First-principles data

r2SCAN+SOC predicts that the (100) surface plane of SrPdSb (space group I4₁md) (6.7 Å thick film) has a work function of 3.50 eV.

r2SCAN+rVV10 gives the (001) surface plane of Ta₂RuSi₂ (space group C2/m) (7.9 Å thick film) a work function of 4.28 eV.

r²SCAN gives the (101) surface of Y3Ru2In (space group P4/mmm) (9.8 Å film) a work function of 3.59 eV.

BEEF-vdW predicts that the (100) surface of MnCu4S5 (space group I-4) (4.0 Å film) has a work function of 5.67 eV.